Computed values

## Pt5Ni6Ge (space group Immm, #71)
r2SCAN meta-GGA results
resistivity times mean free path along worst axis: 12.0 ×10⁻¹⁶ Ω m²
spin polarisation of current: 55 %